First-principles data

1. K2UOS3 (Immm): r2SCAN shifted to the HSE06 gap + spin-orbit coupling a-axis refractive index at 589 nm 2.49, refractive index n along [010] at λ = 589 nm 2.11, index of refraction for c-polarized light (589 nm) 2.96
2. IrPdGe2 (P21/m): r²SCAN occupation n_5d per Ir atom 8.1, barycentre of the filled part of the Ir 5d band referenced to the Fermi energy -3.26 eV, occupation n_4d per Pd atom 9.2, barycentre of the filled part of the Pd 4d band referenced to the Fermi energy -3.82 eV, occupation n_4s per Ge atom 1.4, barycentre of the filled part of the Ge 4s band referenced to the Fermi energy -9.18 eV
3. RuIr3Ga4 (Pmmm): r²SCAN calculated bandgap energy 0.00 eV
4. kingstonite (Rh3S4) (C2/m): r²SCAN occupation n_4d per Rh atom 7.9, barycentre of the filled part of the Rh 4d band referenced to the Fermi energy -2.86 eV, occupation n_3p per S atom 4.3, barycentre of the filled part of the S 3p band referenced to the Fermi energy -4.65 eV